amorphous 1:2:1 indium-gallium-zinc oxide, Ga atom (with a share of the trapped electrons; neighbours O at 1.86, 1.99, 2.03 and 2.07 Å; nearest metal Ga at 2.61 Å; 1.84 Å from the defect) at an O vacancy (charge 0; the missing O was bonded to 3 Ga; nearest metals Ga at 1.6 Å, Ga at 1.8 Å, Ga at 2.4 Å, Zn at 2.7 Å and Ga at 3.5 Å) by LAK ΔSCF on r2SCAN geometries (remark: not checked against measurements; a learned potential made the glass) -> ΔEB(Ga 2p) with respect to the pristine-film Ga average -0.30 eV
3C-SiC:In (F-43m, [In] = 1.8×10²¹ cm⁻³, 3.7% of C sites), periodic array of neutral dopants, at the undoped r2SCAN lattice, no spin-orbit coupling by HSE06 on r2SCAN geometries (remark: not checked against measurements) -> theoretical mean energy of the lowest majority-spin In p level in the gap (above the valence band edge) 0.950 eV, theoretical bottom of the lowest majority-spin In p level in the gap (above the valence band edge) 0.910 eV, theoretical top of the lowest majority-spin In p level in the gap (above the valence band edge) 0.980 eV, filling of the lowest majority-spin In p level in the gap 100 %, share on In of the lowest majority-spin In p level in the gap 37 %
vacant N site close to the coherent, pseudomorphic Al0.25Ga0.75N/GaN(0001) interface, 3.5 Å into the Al0.25Ga0.75N from interface 1, the Ga face, (0001), of GaN against Al0.25Ga0.75N, at a site bonded to 1 Al + 3 Ga by r2SCAN meta-GGA (remark: one site in one model; the same calculation in HSE06 missed its lab check) -> +3/+1 trap level above the GaN valence band edge 0.06 eV
bare W(110) slab, reaction Hf(NMe2)4 → Hf(NMe2)3* + NMe2* (Hf(NMe2)4 = tetrakis(dimethylamido)hafnium) at a full inhibitor layer of trichloro(propyl)silane (bound by Si(nPr)Cl3 → SiC3H7* + 3 Cl*; 1.3 per nm²), 1.48 nm² cell, gas at 10 Pa by transition-state theory on r2SCAN+rVV10 (remark: not checked against measurements; from a constrained structure, not a true saddle; the inhibitors move aside, over an unknown barrier; with estimated vibrations) -> activation energy for reaction out of the adsorbed state from the Arrhenius equation at 250 °C 0.53 eV, log10 of the pre-exponential factor for the reaction from the adsorbed state in s⁻¹ at 250 °C 12.8, log10 of the first-order rate constant for reaction of the adsorbed species, in s⁻¹, at 250 °C 7.7, log10 of the reverse rate constant in s⁻¹ at 250 °C 3.7, log10 of the gross forward rate per site in s⁻¹ at 250 °C, not corrected for the reverse reaction 3.7